r²SCAN+SOC predicts that the neutral Au vacancy (next to 5 In and 1 Sb) in Au$_{4}$In$_{3}$Sb (I4/mmm) (32-atom supercell, elemental reference states) (remark: doubtful: it includes the strain energy of another functional's geometry) has a formation energy E$_{f}$ of 0.65 eV. MACE-MPA-0 (machine-learned potential) gives neutral H in an interstitial position in Al$_{5}$As$_{3}$Se$_{3}$ (Pm) (33-atom supercell, elemental reference states) a formation energy E$_{f}$ of 0.13 eV. HSE06+D3(BJ) predicts that a neutral In vacancy (site 2 of 5) in In5GaSe6 (P3m1) (36-atom cell, from the pure elements) (remark: doubtful: it includes the strain energy of another functional's geometry) has a formation energy E$_{f}$ of 3.11 eV. PBEsol predicts that neutral Al on the Cr site in ZrCr$_{2}$Al$_{4}$ (I4/mmm) (28-atom supercell, elemental reference states) has a formation energy E$_{f}$ of -0.02 eV. r2SCAN gives the neutral Ir vacancy (8-fold site) in RuIr$_{2}$NiAl$_{4}$ (P4mm) (32-atom supercell, elemental reference states) a formation energy E$_{f}$ of 2.23 eV. MS2 gives a neutral Rh vacancy in YbRh2Si2 (I4/mmm) (25-atom cell, from the pure elements) (remark: doubtful: it includes the strain energy of another functional's geometry) a formation energy E$_{f}$ of 3.41 eV. r2SCAN predicts that the neutral Ti vacancy (site 1 of 2) in CaTi$_{4}$O$_{8}$ (R$\bar{3}$m) (26-atom supercell, elemental reference states) has a formation energy E$_{f}$ of 7.63 eV. r2SCAN predicts that the neutral Al vacancy (site 2 of 3) in Fe$_{4}$CoAl$_{5}$ (P4/mmm) (40-atom supercell, elemental reference states) has a formation energy E$_{f}$ of 2.23 eV. LDA gives the neutral Ga vacancy (site 6 of 7) in Ga$_{7}$AlTe$_{4}$Se$_{4}$ (P3m1) (48-atom supercell, elemental reference states) (remark: doubtful: it includes the strain energy of another functional's geometry) a formation energy E$_{f}$ of 1.68 eV. r2SCAN predicts that a neutral Ta vacancy (14-fold site) in Ta3Cu2 (I4/mmm) (25-atom cell, Cu-rich) has a formation energy E$_{f}$ of 3.13 eV. PET-OMAD-S (machine-learned potential) predicts that a neutral Cs interstitial in Cs2PdSeTe (Imm2) (35-atom cell, from the pure elements) has a formation energy E$_{f}$ of 0.81 eV. r2SCAN predicts that a neutral Ti vacancy in Ti2TaSn (P4/mmm) (32-atom cell, from the pure elements) has a formation energy E$_{f}$ of 2.84 eV. MACE-MPA-0 (machine-learned potential) gives the neutral O vacancy in Nb$_{5}$Pt$_{3}$O (P6$_{3}$/mcm) (36-atom supercell, elemental reference states) a formation energy E$_{f}$ of 3.74 eV. BEEF-vdW gives the neutral Ge vacancy (9-fold site) in Ti$_{5}$Ge$_{3}$ (Fmmm) (supercell of 32 atoms, under titanium-rich conditions) (remark: doubtful: it includes the strain energy of another functional's geometry) a formation energy E$_{f}$ of 1.10 eV. r2SCAN gives the neutral Mo vacancy in NbMoSi (Pnma) (24-atom supercell, elemental reference states) a formation energy E$_{f}$ of 1.43 eV. PBEsol gives neutral Ni on the P site (9-fold site) in ScNi$_{6}$P$_{4}$ (P$\bar{6}$m2) (33-atom supercell, elemental reference states) a formation energy E$_{f}$ of 2.49 eV.